| formula | space group | system | method | result | experimental value |
|---|---|---|---|---|---|
| PdTiF₆ (palladium titanium fluoride) | R3̄ | - | r2SCAN meta-GGA | net magnetic moment μ 0.0 μB/atom | - |
| Y3CTe | Pm-3m | (210) surface | r2SCAN+rVV10 | surface formation energy 0.9 J/m2 | - |
| Mg₈Ni₁₂Ge₄C | R3m | no spin | r2SCAN meta-GGA | formation energy -0.3 eV atom⁻¹ | - |
| KCaY(PO4)2 | P64 | - | r2SCAN meta-GGA | modulus of rigidity 52 GPa; modulus of elasticity 133 GPa | - |
| intermetallic Sc₅Pd₉ZnSn₄ | I4̄ | (120) face | r2SCAN meta-GGA | surface formation energy 1.2 J/m2 | - |
| Y₂Zr₆N₉ (yttrium zirconium nitride) | P3̄1m | - | r2SCAN meta-GGA | bulk modulus K 207 GPa | - |
| LaThB₄C₂ | R3̄m | - | r2SCAN meta-GGA | bulk modulus K 160 GPa | - |
| rock salt scandium monosulfide | - | - | r2SCAN meta-GGA | crystal density 3.62 g/cm^3; cohesive energy Ec 5.60 eV atom⁻¹; DOS at the Fermi level 0.512 per eV per atom | density = 3.66 g/cm³ (NaCl type, 298 K) |